Calculated properties

Q: What does r2SCAN meta-GGA give for orthorhombic Ca₂PtO₄ (space group Cmmm)?
A: The volume is 14.4 Å³ per atom.

Q: What does r2SCAN meta-GGA give for rhombohedral ordered CdS₀.₂Se₀.₄Te₀.₄ (space group R3m)?
A: The calculated band gap is 0.00 eV.

Q: What does r2SCAN meta-GGA give for Al5As2Sb3 (space group R3m) (on the lattice of Ga5As2Sb3)?
A: The lowest optical phonon at the zone centre (negative if imaginary) is 42.27 cm⁻¹.

Q: What does r2SCAN meta-GGA give for tetragonal MoV₄ (space group I4/m)?
A: The lowest optical phonon at the zone centre (negative if imaginary) is 202.2 cm⁻¹.

Q: What does r2SCAN meta-GGA give for AlB2-type HfB₂ (space group P6/mmm) (+0.75% isotropic strain within the (101̄0) plane)?
A: The lattice constant c is 3.507 Å, the density is 11.07 g/cm³, the mean distance to the nearest neighbour is 2.043 Å, the shortest distance from Hf to its first shell of neighbours is 2.518 Å, the longest distance from Hf to its first shell of neighbours is 2.527 Å and the strain normal to the (10-10) plane is -0.216 %.
Experiment gives unstrained HfB2 (C32, P6/mmm) a = 3.14, c = 3.47 Å. Experiment gives unstrained HfB2 (P6/mmm) a density of 11.2 g/cm³ (ceramic, bulk density).

Q: What does DFT (PBEsol) give for tetragonal SrTaIr₂Al (space group I4̄m2)?
A: The energy of formation is -0.54 eV per atom.

Q: What does HISS give for cubic Co₃Ni (space group Pm3̄m) (pressure: 3 GPa)?
A: The density of states within about 0.2 eV of the Fermi level is 0.358 states/eV per atom, the spin polarisation near the Fermi level is -41.36 % and the largest spin moment on one atom is 2.204 μB.

Task: estimate the rigid-ion Morse (force field) result for orthorhombic BaNiO₂ (space group Cmcm) (under +1.2% shear between [001] and [010]) (remark: doubtful: it relaxed to a cell whose proportions differ from the given one's by over 8%).
Answer: energy relative to the unstrained cell 0.249 meV/atom and shear stress 0.390 GPa

Q: What does HSE06 hybrid DFT give for HfPtPdAg (space group I-4m2)?
A: The bulk modulus is 182 GPa.

Q: What does HSE06 hybrid DFT give for orthorhombic Zr₃Ru (space group Immm)?
A: The volume is 20.1 Å³ per atom.

Q: What does r2SCAN meta-GGA give for MnNi7 (space group Fm-3m)?
A: The lattice constant a is 7.025 Å, the density is 8.924 g/cm³ and the mean distance to the nearest neighbour is 2.484 Å.

Q: What does DFT (PBEsol) give for Li5AuO4 (space group C2/m)?
A: The energy of formation is -1.57 eV per atom.